formula  symmetry  functional  electronic density of states at the Fermi level N(EF) [per eV per atom]
Hf2TaB6  P6/mmm  r²SCAN  0.19